{"formula": "Hg2Cd3SeS4", "sg": "I-4m2", "case": "electron carriers", "xc": "HSE06+SOC", "largest ratio of power factor to scattering time at room temperature [×10¹⁰ W/(m K² s)]": 1.3, "largest ratio of power factor to scattering time at 600 K [×10¹⁰ W/(m K² s)]": 3.6, "largest ratio of power factor to scattering time at 900 K [×10¹⁰ W/(m K² s)]": 6.3}